Calculated properties

tetragonal Ag4CaY3 in P4/mmm | DFT-r2SCAN | 300 K resistivity of 8-nm-wide square nanowires from r2SCAN, corrected for spin-orbit interaction where applicable 26.4 micro-ohm cm | τ_Drude (300 K, r2SCAN, SOC-corrected where applicable) 11.3 fs | electrical resistivity due to phonon scattering at 77 K in the Ziman approximation, using r2SCAN with any correction for spin-orbit interaction 3.75 micro-ohm cm | ħω_p (r2SCAN, incl. any SOC correction) 4.91 eV | temperature coefficient of resistivity (TCR) due to electron-phonon scattering at 300 K 0.344 % per K | resistivity anisotropy ρ_max/ρ_min (r2SCAN, with any spin-orbit correction) 1.04